Computed values

VMoAs2 (P-3m1), with the lattice vectors of VMoP2 by PBEsol → resistivity at 300 K 19 μΩ cm
Ti6AgAl (P-6m2) by r2SCAN (remark: doubtful) → resistivity at 300 K 180 μΩ cm
RhAl7 (P4/mmm) by r2SCAN → resistivity at 300 K 7 μΩ cm
Au5Cu (P4/mmm) by PBEsol → resistivity at 300 K 3 μΩ cm